Computed values

## Mo3Zn (Pm-3n), (110) facet
r2SCAN results
γ_surf: 2.80 J/m²

## Rb3Zr2I7 (P-1)
r²SCAN+rVV10 results
weighted surface energy of the Wulff shape: 0.18 J/m²
dominant facet family's share of the equilibrium crystal shape (ECS) area: 52 %
ECS flatness: 2.17
elongation of the Wulff polyhedron: 1.4
sphericity (Wulff construction): 0.76
formation energy of a 5 nm nanoparticle: -1.283 eV per atom

## RbAlO2 (Fd-3m)
r2SCAN results
K0: 101 GPa

## Y3ZrPt12 (P4/mmm)
r2SCAN results
atomic volume: 16.9 Å³/atom

## V2O5 (P4/n), ion: H, by: interstitial, directions: 3
a learned potential (on structures that it relaxed and DFT didn't) results
3D migration barrier of interstitial H (machine-learning potential): 0.27 eV

## Hf3Zn2C2 (R-3m)
r2SCAN results
ρ: 10.83 g/cm3
signed distance to the hull of all other phases (positive above): 62 meV per atom
cohesive energy (E_coh): 6.00 eV per atom
D(EF): 0.40 per eV per atom

## chalcopyrite BeSnAs2 (I-42d)
HSE06 results
calculated bandgap energy: 1.34 eV

## Ir5Pt6Cu4 (P-3m1)
r2SCAN results
formation energy from the elements: -0.07 eV per atom